tetragonal SnPd₇Ge₂ [I4/mmm], (100) slab, t_film = 4.0 Å / DFT-r2SCAN (remark: doubtful) / N(E) within ~0.2 eV of E_F 0.415 states/eV per atom
cubic AlFe [Pm-3m], Cr substitutional on Fe (Cr_{Fe}), 1 out of 16 / DFT-r2SCAN (remark: doubtful) / cell length a 2.924 Å / ΔV/V (per-atom volumes) 7.943 %
tetragonal In₃Pd₄Hf [I4/mmm] / DFT-HSE06 / N(E) within ~0.2 eV of E_F 0.205 states/eV per atom
orthorhombic In₂PdSc [Cmcm], (001) slab, t_film = 7.3 Å / r²SCAN+D3(BJ)-ATM (remark: doubtful: it includes the strain energy of another functional's geometry) / specific surface energy 1.50 J/m^2